First-principles data

## hexagonal GaNiLa3S7 (P63, No. 173)
r2SCAN results
dE_g/dP: -39.7 meV/GPa
theoretical V(dE_g/dV): 2.26 eV
theoretical change in the smallest direct energy gap per unit volumetric strain: 1.00 eV
normalized volume derivative of the magnetic moment, (V/M)(dM/dV): 0.17
hydrostatic bulk modulus: 57.0 GPa